Calculated properties

Crystal & Symmetry & System & Theory & Remark & ⁹¹Zr quadrupole coupling constant CQ [MHz] \\
\hline
HZO (HfZrO₄) & Pc, No. 7 & complex formed by tungsten on the hafnium site and aluminum on the hafnium site, polar orthorhombic phase, Hf and Zr in alternate (001) planes, charge -1, spin 1, about C1 symmetry, nucleus: Zr with 7 O at 2.09 to 2.29 Å, 3.38 Å from the atom with the most spin & DD-PBE0 on HSE06 geometries & not checked against measurements & 30.8 \\